Formula; Symmetry; Method; Result; lab value
Na₂B₂Se₇; C2/c; r²SCAN; electronic permittivity 5.70; -
YIO₄; P2/c; HSE; "electronic permittivity 4.91; lowest optical vibration at Γ -249 cm⁻¹; highest vibration at Γ, with the longitudinal shift 768 cm⁻¹"; -
Sr₄Sb₂O; I4mm; r²SCAN; "electronic permittivity 7.15; lowest optical vibration at Γ 46 cm⁻¹; highest vibration at Γ, with the longitudinal shift 337 cm⁻¹; mean frequency of the polar vibrations 57 cm⁻¹"; -
Ga2S3; Cmc21; r²SCAN; electronic permittivity 5.85; Ga2S3 (γ, F-43m): electronic permittivity = 5.8 (298 K, infrared reflectivity)
uranyl sulfate; I4̄3d; r²SCAN; "electronic permittivity 2.94; lowest optical vibration 28 cm⁻¹; highest vibration at Γ, with the longitudinal shift 1157 cm⁻¹; width of negative permittivity between 770 and 1250 cm⁻¹ 107 cm⁻¹"; -
KVBr₆; C2/c; r²SCAN; electronic permittivity 10.69; -
CsH₃; P4/mmm; HSE; "electronic permittivity 3.25; lowest optical vibration at Γ -365 cm⁻¹; highest vibration at Γ, with the longitudinal shift 3639 cm⁻¹"; -
RbNa2Au3P2; R-3m; r²SCAN; electronic permittivity 12.16; -
Nd2Ti3O9; C2/m; r²SCAN; "electronic permittivity 5.52; lowest optical vibration at Γ 52 cm⁻¹; highest vibration at Γ, with the longitudinal shift 1032 cm⁻¹; mean frequency of the polar vibrations 150 cm⁻¹"; -
Cs₂Pd₃Te₄; Fmmm; r²SCAN; electronic permittivity 8.40; -
K3Ag2Cl5; Imm2; r²SCAN; "electronic permittivity 2.84; lowest optical vibration at Γ 27 cm⁻¹; highest vibration at Γ, with the longitudinal shift 215 cm⁻¹; mean frequency of the polar vibrations 61 cm⁻¹"; -
MgCN2; R3m; r²SCAN; "electronic permittivity 2.77; lowest optical vibration at Γ 83 cm⁻¹; highest vibration at Γ, with the longitudinal shift 2328 cm⁻¹; mean frequency of the polar vibrations 102 cm⁻¹"; -
Ti(SCN)₂S; P1; r²SCAN; electronic permittivity 5.68; -
Th₂Si(P₂O₇)₃; P3̄c1; r²SCAN; "electronic permittivity 2.51; lowest optical vibration at Γ -24 cm⁻¹; highest vibration at Γ, with the longitudinal shift 1286 cm⁻¹"; -
beryllium metaphosphate; C222₁; r²SCAN; electronic permittivity 2.20; -
tetragonal perovskite rubidium calcium fluoride; -; HSE; "electronic permittivity 2.01; lowest optical vibration 12 cm⁻¹; top vibration frequency 470 cm⁻¹"; -